Simulation summary

formula  case  functional  remark  quadrupole coupling C_Q of ¹⁷O [MHz]
amorphous InGaZnO$_{4}$ with a low mass density of 4.75 g cm⁻³  O atom (bonded to 2 In and 1 Zn at 1.94 to 2.11 Å), defect-free, quenched sample 3  LAK on r2SCAN geometries  such values missed their lab check; a learned potential made the glass; the sign means little, as η is near 1  -4.80